First-principles data

Task: estimate the transition-state theory on ωB97M-V//r2SCAN+rVV10 result for the reaction O-[C8H11O2Si]* + HfCl4 → O-HfCl3* + [C8H11O2Si]Cl at a full inhibitor layer of trimethoxy(phenyl)silane (bound by SiPh(OMe)3 + H* → SiC8H11O2* + CH4O; 2.1 per nm²) on a-SiO₂ with an OH site density of 4.1 sites/nm² (supercell area 1.45 nm², p_gas = 10 Pa) (remark: not checked against measurements; one patch of a glass that a learned potential made; the slab has a lower form; with estimated vibrations).
Answer: log10 k_fwd (k_fwd in s⁻¹, adsorbed reactant) at 250 °C -11.8

Task: estimate the HSE06-D3(BJ)//r2SCAN+rVV10 result for the reaction Zr* + F* + H(Me2amd)(g) → Zr(Me2amd)* + HF(g) (Me2amd = N,N'-dimethylacetamidinate) at a top Zr atom (originally bonded to 6 F) on (100)-oriented β-ZrF₄ surface (simulation cell with a 1.54 nm² cross-section parallel to the surface) (remark: not checked against measurements).
Answer: energy of reaction for ligand uptake -0.39 eV

Q: What does PBE0-D3(BJ)//ωB97X-D3(BJ) give for gaseous IrMe(CO)2 (name: dicarbonyl(methyl)iridium) (remark: not checked against measurements)?
A: The vertical ionisation energy (VIE) is 8.69 eV, the adiabatic ionization potential is 8.12 eV, the electron affinity at the fixed neutral geometry is 1.34 eV, the adiabatic electron affinity is 1.67 eV and the VDE of the anion is 2.01 eV.

Task: estimate the PBEsol result for an iridium substitutional in Ru (remark: this method missed its lab check).
Answer: lowest eigenvalue of the elastic dipole tensor (positive for lattice expansion) 1.3 eV, middle principal value of the elastic dipole tensor Pij (positive = expands the crystal) 1.3 eV and largest principal value of the elastic dipole tensor (positive for lattice expansion) 1.7 eV